formula  symmetry  functional  result
Cu3Pa7O19  P63/m, no. 176  DFT-r2SCAN  density 8.00 g/cm³; energy above competing phases 39 meV/atom; cohesive energy 7.10 eV/atom
Ag2CoGeO4  Pc, no. 7  r2SCAN+U  density 6.18 g/cm³; energy above competing phases 78 meV/atom
Ta2Nb2W3As2  I4/mmm  DFT-r2SCAN  density 13.50 g/cm³; energy above competing phases 122 meV/atom; cohesive energy 6.79 eV/atom; states at Fermi level 0.37 per eV per atom
TiPd4Zn3  I4/mmm  DFT-r2SCAN  density 9.74 g/cm³; energy above competing phases 7 meV/atom; cohesive energy 3.80 eV/atom; states at Fermi level 0.27 per eV per atom